Al<sub>3</sub>CuSc<sub>2</sub> (Cm); PBEsol; lowest optical-branch frequency at the BZ center (negative for an imaginary mode) 74.64 cm⁻¹; λ 0.463; electronic mean free path at T = 300 K 4.638 nm
AlGa<sub>3</sub>As<sub>2</sub>P<sub>2</sub> (Cmm2); PBEsol; heat of formation -0.39 eV atom⁻¹
MnW3V8 (P-4m2); SevenNet-0 (machine-learned potential); heat of formation -0.04 eV atom⁻¹
CuPSe (Pmn2<sub>1</sub>); PBEsol; θ<sub>D</sub> from the mean sound velocity 268.1 K